Q: What does r2SCAN with semicore states give for a Zn atom (bonded to 4 O at 1.90 to 2.04 Å) (the lower in coupling of 2 such) in amorphous In-Zn-O with In:Zn = 1:3 (sample 2, generated by quenching, no defect introduced) (remark: such values missed their lab check; a learned potential made the glass)?
A: The quadrupole coupling C_Q of ⁶⁷Zn is 17.9 MHz.

Task: estimate the LAK on r2SCAN geometries result for a Zn atom (bonded to 4 O at 1.87 to 2.10 Å) in amorphous InGaZnO4 (cooled at 270 K/ps) (defect-free, quenched sample 3) (remark: such values missed their lab check; a learned potential made the glass).
Answer: quadrupole coupling C_Q of ⁶⁷Zn 22.9 MHz

Q: What does HSE06 on r2SCAN geometries give for a Zn atom (bonded to 3 O; to 4 O without the defect; 2.30 Å from the defect) at an O vacancy (charge 0; the missing O was bonded to 2 Ga and 2 Zn; nearest metals Ga at 1.4 Å, Ga at 1.6 Å, Zn at 2.3 Å, Zn at 2.8 Å and Zn at 2.9 Å) in amorphous Ga-Zn oxide (Ga:Zn = 1:1) (remark: such values missed their lab check; a learned potential made the glass)?
A: The quadrupole coupling C_Q of ⁶⁷Zn is 45.7 MHz.

Task: estimate the LAK on r2SCAN geometries result for a Zn atom (with a share of the trapped electrons; neighbours O at 1.95 and 2.11 Å; H at 2.01 Å; nearest metal Ga at 2.39 Å; 1.44 Å from the defect) at an O vacancy holding one H (charge -1; as H on metal; the missing O was bonded to 1 Ga and 3 Zn; nearest metals Zn at 1.4 Å, Zn at 1.9 Å, Zn at 2.0 Å, Ga at 2.3 Å and Zn at 3.3 Å) in amorphous Ga-Zn-O with Ga:Zn = 1:5 (remark: such values missed their lab check; a learned potential made the glass; it may ionize in a larger cell; metals trap two of the electrons, and in HSE06 such forms are almost never as stable as charge +1).
Answer: quadrupole coupling C_Q of ⁶⁷Zn -38.3 MHz and field-gradient asymmetry η 0.27

Q: What does HSE06 on r2SCAN geometries give for a Zn atom (bonded to 4 O; 3.88 Å from the defect) at an O vacancy (charge 0; the missing O was bonded to 1 In and 3 Zn; nearest metals Zn at 1.7 Å, Zn at 1.8 Å, Zn at 2.1 Å, In at 2.2 Å and Zn at 2.9 Å) in amorphous In-Zn-O with In:Zn = 1:5 (remark: such values missed their lab check; a learned potential made the glass; it may ionize in a larger cell)?
A: The quadrupole coupling C_Q of ⁶⁷Zn is 26.2 MHz.

Q: What does r2SCAN give for a Zn atom (bonded to 4 O; 3.80 Å from the defect) at an O vacancy (charge 0; the missing O was bonded to 1 Ga and 2 Zn; nearest metals Ga at 1.5 Å, Zn at 1.7 Å, Zn at 1.7 Å, Zn at 3.4 Å and Zn at 3.4 Å) in In-Ga-Zn oxide (amorphous, 1:1:4 metal atomic ratio) (remark: such values missed their lab check; a learned potential made the glass)?
A: The quadrupole coupling C_Q of ⁶⁷Zn is 20.7 MHz and the field-gradient asymmetry η is 0.32.

Task: estimate the LAK on r2SCAN geometries result for a Zn atom (bonded to 4 O; to 5 O without the defect; 3.81 Å from the defect) at an O vacancy holding one H (charge +1; as H on metal; the missing O was bonded to 1 In and 3 Zn; nearest metals Zn at 1.7 Å, In at 2.2 Å, Zn at 2.4 Å, Zn at 2.5 Å and In at 3.3 Å) in amorphous In-Zn oxide (In:Zn = 1:1) (remark: such values missed their lab check; a learned potential made the glass).
Answer: quadrupole coupling C_Q of ⁶⁷Zn 20.2 MHz

Q: What does HSE06 on r2SCAN geometries give for a Zn atom (bonded to 3 O and 1 H; to 3 O without the defect; 1.69 Å from the defect) at an O vacancy holding one H (charge +1; as H on metal; the missing O was bonded to 1 In, 1 Ga and 1 Zn; nearest metals Zn at 1.7 Å, Ga at 2.0 Å, In at 2.6 Å, Ga at 3.1 Å and Ga at 3.2 Å) in In-Ga-Zn oxide (amorphous, 1:3:2 metal atomic ratio) (remark: such values missed their lab check; a learned potential made the glass)?
A: The quadrupole coupling C_Q of ⁶⁷Zn is 24.1 MHz.

Q: What does LAK on r2SCAN geometries give for a Zn atom (bonded to 4 O at 1.89 to 2.00 Å) in In-Ga-Zn oxide (amorphous, 1:1:2 metal atomic ratio) (sample 6, generated by quenching, no defect introduced) (remark: such values missed their lab check; a learned potential made the glass; the sign means little, as η is near 1)?
A: The quadrupole coupling C_Q of ⁶⁷Zn is -12.2 MHz.

Q: What does r2SCAN with semicore states give for a Zn atom (bonded to 4 O at 1.91 to 2.09 Å) in amorphous In-Ga-Zn oxide (In:Ga:Zn = 3:1:2) (defect-free, quenched sample 4) (remark: such values missed their lab check; a learned potential made the glass; the sign means little, as η is near 1)?
A: The quadrupole coupling C_Q of ⁶⁷Zn is 24.2 MHz.

Q: What does HSE06 on r2SCAN geometries give for a Zn atom (bonded to 5 O; 3.92 Å from the defect) at an O vacancy (charge 0; the missing O was bonded to 1 Ga and 2 Zn; nearest metals Ga at 1.6 Å, Zn at 1.7 Å, Zn at 1.8 Å, In at 3.0 Å and Ga at 3.4 Å) in In-Ga-Zn oxide (amorphous, 5:1:3 metal atomic ratio) (remark: such values missed their lab check; a learned potential made the glass)?
A: The quadrupole coupling C_Q of ⁶⁷Zn is 18.7 MHz.

Task: estimate the LAK on r2SCAN geometries result for a Zn atom (bonded to 4 O; 3.85 Å from the defect) at an O vacancy (charge 0; the missing O was bonded to 2 In and 2 Zn; nearest metals In at 1.6 Å, Zn at 1.8 Å, Zn at 2.1 Å, In at 2.3 Å and Ga at 3.7 Å) in In-Ga-Zn oxide (amorphous, 5:1:6 metal atomic ratio) (remark: such values missed their lab check; a learned potential made the glass; the sign means little, as η is near 1).
Answer: quadrupole coupling C_Q of ⁶⁷Zn -19.9 MHz

Q: What does r2SCAN give for a Zn atom (bonded to 4 O at 1.95 to 2.26 Å) in amorphous In-Zn-O with In:Zn = 1:2 (sample 2, generated by quenching, no defect introduced) (remark: such values missed their lab check; a learned potential made the glass)?
A: The quadrupole coupling C_Q of ⁶⁷Zn is 30.6 MHz and the field-gradient asymmetry η is 0.15.

Q: What does LAK on r2SCAN geometries give for a Zn atom (bonded to 5 O; 3.56 Å from the defect) at an O vacancy (charge 0; the missing O was bonded to 1 In, 2 Ga and 1 Zn; nearest metals Ga at 1.6 Å, In at 1.7 Å, Ga at 2.1 Å, Zn at 2.5 Å and Zn at 3.6 Å) in In-Ga-Zn oxide (amorphous, 1:2:1 metal atomic ratio) (remark: such values missed their lab check; a learned potential made the glass)?
A: The quadrupole coupling C_Q of ⁶⁷Zn is -28.2 MHz.

Q: What does LAK on r2SCAN geometries give for a Zn atom (bonded to 4 O; 3.15 Å from the defect) at an O vacancy (charge +2; the missing O was bonded to 1 In and 2 Zn; nearest metals In at 2.3 Å, Zn at 2.6 Å, Zn at 2.9 Å, Zn at 2.9 Å and Zn at 3.1 Å) in In-Ga-Zn oxide (amorphous, 1:3:6 metal atomic ratio) (remark: such values missed their lab check; a learned potential made the glass)?
A: The quadrupole coupling C_Q of ⁶⁷Zn is 19.6 MHz.

Task: estimate the r2SCAN result for a Zn atom (bonded to 3 O; to 5 O without the defect; 2.40 Å from the defect) at an O vacancy holding one H (charge -1; as H on metal; the missing O was bonded to 2 Ga and 1 Zn; nearest metals Ga at 1.7 Å, Ga at 1.9 Å, Zn at 2.4 Å, Ga at 2.6 Å and Ga at 3.7 Å) in In-Ga-Zn oxide (amorphous, 2:1:1 metal atomic ratio) (remark: such values missed their lab check; a learned potential made the glass; the structure isn't a minimum in HSE06; metals trap two of the electrons, and in HSE06 such forms are almost never as stable as charge +1).
Answer: quadrupole coupling C_Q of ⁶⁷Zn -24.3 MHz and field-gradient asymmetry η 0.53

Task: estimate the HSE06 on r2SCAN geometries result for a Zn atom (neighbours O at 1.96, 2.01 and 2.04 Å; H at 1.69 Å; nearest metal In at 3.10 Å; 1.69 Å from the defect) at an O vacancy holding two H (charge 0; as two H on metals; the missing O was bonded to 2 In and 2 Zn; nearest metals Zn at 1.9 Å, In at 2.2 Å, Zn at 2.5 Å, In at 2.5 Å and Zn at 3.0 Å) in In-Ga-Zn oxide (amorphous, 3:1:1 metal atomic ratio) (remark: such values missed their lab check; a learned potential made the glass).
Answer: quadrupole coupling C_Q of ⁶⁷Zn 19.3 MHz and field-gradient asymmetry η 0.88